First-principles data

| crystal | system | method | remark | result |
|---|---|---|---|---|
| an isolated pair of neutral Ca and Y atoms | lowest electronic state found, head-on collision, by centre-of-mass energy | scalar-relativistic MP2 | not checked against measurements | distance of closest approach (at 10 eV) 1.735 Å; distance of closest approach (at 30 eV) 1.407 Å; distance of closest approach (at 100 eV) 1.081 Å; distance of closest approach (at 300 eV) 0.817 Å; distance of closest approach (at 1000 eV) 0.560 Å |
| isolated system of one neutral argon atom and one neutral zinc atom | head-on impact, CM-frame energies, lowest electronic state obtained | scalar-relativistic Hartree-Fock | not checked against measurements | distance of closest approach (at 1000 eV) 0.508 Å; distance of closest approach (at 3000 eV) 0.337 Å |
| isolated system of one neutral gallium atom and one neutral rhenium atom | head-on impact, CM-frame energies, lowest electronic state obtained | scalar-relativistic LDA | not checked against measurements | distance of closest approach (at 300 eV) 0.881 Å; distance of closest approach (at 1000 eV) 0.660 Å; distance of closest approach (at 3000 eV) 0.4867 Å |
| an isolated pair of neutral Y and Cd atoms | lowest electronic state found, head-on collision, by centre-of-mass energy | scalar-relativistic MP2 | not checked against measurements | distance of closest approach (at 3 eV) 2.164 Å; distance of closest approach (at 10 eV) 1.808 Å; distance of closest approach (at 30 eV) 1.495 Å; distance of closest approach (at 100 eV) 1.180 Å; distance of closest approach (at 300 eV) 0.927 Å; distance of closest approach (at 1000 eV) 0.688 Å |
| an isolated pair of neutral Cl and Ta atoms | lowest electronic state found, head-on collision, by centre-of-mass energy | scalar-relativistic MP2 | not checked against measurements | distance of closest approach (at 300 eV) 0.820 Å; distance of closest approach (at 1000 eV) 0.585 Å; distance of closest approach (at 3000 eV) 0.4155 Å |
| isolated system of one neutral selenium atom and one neutral iridium atom | head-on impact, CM-frame energies, lowest electronic state obtained | scalar-relativistic Hartree-Fock | not checked against measurements | distance of closest approach (at 300 eV) 0.924 Å; distance of closest approach (at 1000 eV) 0.683 Å; distance of closest approach (at 3000 eV) 0.505 Å |
| isolated system of one neutral tantalum atom and one neutral thallium atom | head-on impact, CM-frame energies, lowest electronic state obtained | scalar-relativistic Hartree-Fock | not checked against measurements; lacks spin-orbit coupling, which matters here | distance of closest approach (at 1 eV) 2.338 Å; distance of closest approach (at 3 eV) 2.153 Å; distance of closest approach (at 10 eV) 1.885 Å; distance of closest approach (at 30 eV) 1.600 Å; distance of closest approach (at 100 eV) 1.285 Å |
| an isolated pair of neutral Fe and Au atoms | lowest electronic state found, head-on collision, by centre-of-mass energy | scalar-relativistic MP2 | not checked against measurements | distance of closest approach (at 1 eV) 1.871 Å; distance of closest approach (at 3 eV) 1.778 Å; distance of closest approach (at 10 eV) 1.597 Å; distance of closest approach (at 30 eV) 1.368 Å; distance of closest approach (at 100 eV) 1.097 Å |
| isolated system of one neutral barium atom and one neutral lead atom | head-on impact, CM-frame energies, lowest electronic state obtained | scalar-relativistic Hartree-Fock | not checked against measurements | distance of closest approach (at 300 eV) 1.068 Å; distance of closest approach (at 1000 eV) 0.798 Å; distance of closest approach (at 3000 eV) 0.584 Å |
| an isolated pair of neutral Na and Hf atoms | lowest electronic state found, head-on collision, by centre-of-mass energy | scalar-relativistic MP2 | not checked against measurements | distance of closest approach (at 300 eV) 0.732 Å; distance of closest approach (at 1000 eV) 0.521 Å; distance of closest approach (at 3000 eV) 0.3584 Å |
| isolated system of one neutral carbon atom and one neutral potassium atom | head-on impact, CM-frame energies, lowest electronic state obtained | scalar-relativistic MP2 | not checked against measurements | distance of closest approach (at 1 eV) 1.760 Å; distance of closest approach (at 3 eV) 1.566 Å; distance of closest approach (at 10 eV) 1.227 Å; distance of closest approach (at 30 eV) 0.977 Å; distance of closest approach (at 100 eV) 0.741 Å; distance of closest approach (at 300 eV) 0.519 Å |
| isolated system of one neutral iodine atom and one neutral platinum atom | head-on impact, CM-frame energies, lowest electronic state obtained | scalar-relativistic CCSD(T) | not checked against measurements; less sure, as one determinant describes the pair poorly | distance of closest approach (at 3000 eV) 0.567 Å |
| isolated system of one neutral helium atom and one neutral thallium atom | head-on impact, CM-frame energies, lowest electronic state obtained | scalar-relativistic PBE0 | not checked against measurements | distance of closest approach (at 300 eV) 0.4907 Å; distance of closest approach (at 1000 eV) 0.3107 Å; distance of closest approach (at 3000 eV) 0.1884 Å |
| system of two uncharged Ar atoms in free space | head-on impact, CM-frame energies, lowest electronic state obtained | scalar-relativistic r2SCAN | this method missed its lab check on noble gases' repulsion below 80 eV | distance of closest approach (at 1000 eV) 0.4555 Å; distance of closest approach (at 3000 eV) 0.2935 Å |
| isolated system of one neutral manganese atom and one neutral tin atom | head-on impact, CM-frame energies, lowest electronic state obtained | scalar-relativistic MP2 | not checked against measurements; less sure, as one determinant describes the pair poorly | distance of closest approach (at 100 eV) 1.116 Å; distance of closest approach (at 300 eV) 0.852 Å |
| isolated system of one neutral silicon atom and one neutral tin atom | head-on impact, CM-frame energies, lowest electronic state obtained | scalar-relativistic ωB97M-V | not checked against measurements | distance of closest approach (at 1 eV) 1.856 Å; distance of closest approach (at 3 eV) 1.754 Å; distance of closest approach (at 10 eV) 1.554 Å; distance of closest approach (at 30 eV) 1.308 Å; distance of closest approach (at 100 eV) 1.022 Å; distance of closest approach (at 300 eV) 0.791 Å |
| isolated system of one neutral lithium atom and one neutral tellurium atom | head-on impact, CM-frame energies, lowest electronic state obtained | scalar-relativistic PBE0 | not checked against measurements | distance of closest approach (at 1000 eV) 0.3369 Å; distance of closest approach (at 3000 eV) 0.2041 Å |
| an isolated pair of neutral Zr and Lu atoms | lowest electronic state found, head-on collision, by centre-of-mass energy | scalar-relativistic LDA | not checked against measurements | distance of closest approach (at 1000 eV) 0.692 Å; distance of closest approach (at 3000 eV) 0.513 Å |
| isolated system of one neutral titanium atom and one neutral vanadium atom | head-on impact, CM-frame energies, lowest electronic state obtained | scalar-relativistic PBE0 | not checked against measurements | distance of closest approach (at 1 eV) 1.501 Å; distance of closest approach (at 3 eV) 1.427 Å; distance of closest approach (at 10 eV) 1.295 Å; distance of closest approach (at 30 eV) 1.120 Å; distance of closest approach (at 100 eV) 0.894 Å; distance of closest approach (at 300 eV) 0.691 Å |
| isolated system of one neutral oxygen atom and one neutral barium atom | head-on impact, CM-frame energies, lowest electronic state obtained | scalar-relativistic r2SCAN | not checked against measurements | distance of closest approach (at 1 eV) 1.419 Å; distance of closest approach (at 3 eV) 1.378 Å; distance of closest approach (at 10 eV) 1.278 Å; distance of closest approach (at 30 eV) 1.129 Å; distance of closest approach (at 100 eV) 0.923 Å; distance of closest approach (at 300 eV) 0.702 Å |
| an isolated pair of neutral Ca and Zr atoms | lowest electronic state found, head-on collision, by centre-of-mass energy | scalar-relativistic MP2 | not checked against measurements; less sure, as one determinant describes the pair poorly | distance of closest approach (at 1 eV) 2.338 Å |
| isolated system of one neutral nitrogen atom and one neutral palladium atom | head-on impact, CM-frame energies, lowest electronic state obtained | scalar-relativistic ωB97M-V | not checked against measurements | distance of closest approach (at 1 eV) 1.438 Å; distance of closest approach (at 3 eV) 1.361 Å; distance of closest approach (at 10 eV) 1.215 Å; distance of closest approach (at 30 eV) 1.035 Å; distance of closest approach (at 100 eV) 0.818 Å; distance of closest approach (at 300 eV) 0.632 Å |
| isolated system of one neutral sodium atom and one neutral osmium atom | head-on impact, CM-frame energies, lowest electronic state obtained | scalar-relativistic PBE0 | not checked against measurements | distance of closest approach (at 300 eV) 0.751 Å; distance of closest approach (at 1000 eV) 0.532 Å; distance of closest approach (at 3000 eV) 0.3661 Å |
| isolated system of one neutral palladium atom and one neutral tungsten atom | head-on impact, CM-frame energies, lowest electronic state obtained | scalar-relativistic MP2 | not checked against measurements; lacks spin-orbit coupling, which matters here | distance of closest approach (at 1 eV) 1.816 Å; distance of closest approach (at 3 eV) 1.732 Å; distance of closest approach (at 10 eV) 1.594 Å; distance of closest approach (at 30 eV) 1.406 Å; distance of closest approach (at 100 eV) 1.171 Å |